Calculated properties

Compound  Case  Method  Remark  E_seg,min (from a substitutional site in bulk MoSi2, negative if bound) [eV]
S substituting for Si at the coincidence interface of tetragonal MoSi2(110) with bcc Ta(110)  one solute atom per 1.06 nm², matched at 3:7 surface cells, rotated by 24.7°, Ta strained by 1.4% and -3.1%  RPBE  not checked against measurements; an idealized interface, with no sites tried inside the Ta  -0.99